Calculated properties

LDA (VWN) predicts that AgSbO$_{2}$ (C2/c, no. 15) has a theoretical energy band gap of 1.26 eV.
HSE06 predicts that Pd₄InGaAl₄ (C2/m) (-2% uniaxial strain along [001]) has an electronic DOS in a window of about ±0.2 eV centered on the Fermi energy of 0.214 states/eV per atom, a ΔE vs. the undeformed cell of 3.160 meV atom⁻¹ and a uniaxial tensile stress (negative in compression) of -3.095 GPa.
PBEsol predicts that LuNbO4 (Cmcm) (remark: doubtful) has a harmonic mean of the directional hole effective masses of 2.087 m_0.
r2SCAN+D3(BJ)-ATM gives Ca$_{2}$MgCdO$_{4}$ (Cmmm, no. 65) a static ε$_{r}$ of 17.9.
PBEsol gives In$_{2}$Ga$_{3}$AlP$_{6}$ (P3m1, no. 156) an E$_{f}$ of -0.33 eV atom⁻¹.
PBEsol gives CuNb$_{2}$Sb$_{3}$ (P$\bar{4}$m2, no. 115) (+1.5% uniaxial strain along [001], other dimensions held) a theoretical energy band gap of 0.00 eV.
PET-OMat-S (machine-learned potential) gives Rb$_{2}$YScS$_{4}$ (P$\bar{3}$m1, no. 164) an E$_{f}$ of -1.79 eV atom⁻¹.
PBEsol gives MgPbCdO2ICl (Cm) a theoretical energy band gap of 2.75 eV.
OFR2 gives D022 NbPd3 (I4/mmm) an electronic DOS in a window of about ±0.2 eV centered on the Fermi energy of 0.472 states/eV per atom and a mean magnitude of the group velocity on the Fermi surface of 4.567 10⁵ m/s.
PBEsol gives Cd$_{2}$Be$_{2}$S$_{3}$Se (R3m, no. 160) (-1.5% uniaxial strain along [1-100], other dimensions held) a ΔE vs. the undeformed cell of 1.409 meV atom⁻¹ and a uniaxial tensile stress (negative in compression) of -1.530 GPa.
r²SCAN predicts that BaCaF$_{2}$ (R$\bar{3}$m, no. 166) (+1.6% uniaxial strain along [11-20], other dimensions held) (remark: without LO-TO splitting) has a highest Γ-point phonon frequency of 308 1/cm.
HSE06 predicts that ZrAl3-type Pd$_{3}$In (-1% biaxial strain in the (100) plane) has a V/N of 15.9 Å3/atom.
r²SCAN predicts that Cd2Zn3Se4Te (Imm2) (on the lattice of Mg2Zn3Se4Te) (remark: doubtful) has a static ε$_{r}$ of 9.8.
rSCAN predicts that RbKNaP (P6$_{3}$mc, no. 186) has a theoretical lowest direct band-gap energy E$_{dir}$ of 0.638 eV.
MACE-MPA-0 (machine-learned potential) predicts that TaSnSe$_{2}$ (P$\bar{6}$m2, no. 187) (-0.75% uniaxial strain along [1-100]) has a ΔE vs. the undeformed cell of 0.424 meV atom⁻¹ and a uniaxial tensile stress (negative in compression) of -0.751 GPa.
HSE06 gives BiTeF (P63mc) a theoretical energy band gap of 1.79 eV.